Crystal  Symmetry  System  Method  Remark  Total magnetic moment per atom [μB/atom]
InFeGaF6  C2, No. 5  -  AM05  -  0.4
W3VSe8  P-6m2, No. 187  biaxially strained by +0.8% in the (10-10) plane  HSE06+D3(BJ)  -  0.1
Fe4CoPd3B4  Amm2, No. 38  lattice fixed to that of Fe4CoNi3B4  DFT (PBEsol)  -  0.6
Cr4GeC2As  P-6m2  -  AM05  -  0.6
MoPt2S6  C2/m, No. 12  -  HSE06 hybrid DFT  -  0.2
Na6CrS4  P63mc  spins alternating (0001) planes  r2SCAN meta-GGA  -  0.0
UCoAl4  P-62m, No. 189  -  DFT-LDA  -  0.2
Mn2Fe2Ge2N  C2/m, No. 12  -  r2SCAN meta-GGA  -  1.2
Gd2CuO4  I4/mmm, No. 139  ε_[100] = -2.4%, uniaxial  OFR2  -  2.0
SrMnAl6  P4/mmm  -  r2SCAN meta-GGA  -  0.4
Magnéli phase V9O17  -  biaxially strained by +0.75% in the (001) plane  r2SCAN meta-GGA  -  0.4
Fe3As2O8  P-1  +2% biaxial strain in the (001) plane  optB88-vdW+U  -  0.9
TiNi7  P-6m2, No. 187  -  PBEsol+SOC  -  0.1
TiFe4Zn  F-43m  +1.6% biaxial strain in the (110) plane  mBEEF  doubtful  1.1
Ba2CoMoO6  Fm-3m, No. 225  -  DFT-LDA  -  0.3
HfFe2Pd9  P4/mmm  +1% biaxial strain in the (110) plane  DFT (PBEsol)  -  0.7